Computed values

Crystal  Theory  ΔEv (SrZrO3 relative to PbZrO3) [eV]  ΔEc (SrZrO3 relative to PbZrO3) [eV]
orthorhombic SrZrO3(010)/orthorhombic PbZrO3(001) interface  r²SCAN+rVV10 with HSE06 band edges  -0.917  0.852